Calculated properties

- amorphous SiO2 with 4.1 OH per nm², reaction O-H* + MoO2Cl2 → O-MoO2Cl* + HCl at a full inhibitor layer of trimethoxy(phenyl)silane (bound by SiPh(OMe)3 + H* → SiC8H11O2* + CH4O; 2.1 per nm²), less one molecule per cell,, 1.45 nm² cell: ωB97M-V//r2SCAN+rVV10 (remark: not checked against measurements; one patch of a glass that a learned potential made; the reference layer relaxed to a lower form; the slab has a lower form) transition-state energy (relative to the separated reactants) -0.14 eV, activation barrier (from the adsorbed state) 0.88 eV, reaction energy (from the separated reactants to the adsorbed products) -0.52 eV, reaction energy (from the separated reactants to the separated products) -0.14 eV
- a-Si3N4 with an areal density of 4.3 per nm² for NH2 and 4.3 per nm² for NH, reaction Ru(chd)(CO)3 → RuC9H8O3(NH2)* (in which the surface's Si-N bond parts, with what it took from the surface in brackets; Ru(chd)(CO)3 = tricarbonyl(1,3-cyclohexadiene)ruthenium) at a full inhibitor layer of acetic acid (bound by AcOH + NH2* → C2H3O2* + NH3; 4.3 per nm²), less one molecule per cell,, simulation cell cross-section 1.16 nm²: optB88-vdW//r2SCAN+rVV10 (remark: not checked against measurements; its edge-sharing tetrahedra may be unusually reactive; one patch of a glass that a learned potential made; the slab has a lower form) transition-state energy (relative to the separated reactants) 0.49 eV, activation barrier (from the adsorbed state) 1.47 eV, shift of the transition-state energy by the inhibitor (inhibited less uninhibited surface, each at its best site) -0.29 eV, reaction energy (from the separated reactants to the adsorbed products) -0.91 eV
- bare Ru(0001) surface, reaction HfCl4 → HfCl3* + Cl* at a full inhibitor layer of diethyl disulfide (bound by Et2S2 → 2 C2H5S*; 2.5 per nm²), simulation cell cross-section 1.57 nm²: r2SCAN+rVV10 (remark: not checked against measurements; the inhibitors move aside, over an unknown barrier; the top may be a constrained point on the way into the layer) transition-state energy (relative to the separated reactants) 0.12 eV, activation barrier (from the adsorbed state) 0.95 eV, shift of the transition-state energy by the inhibitor (inhibited less uninhibited surface, each at its best site) 2.94 eV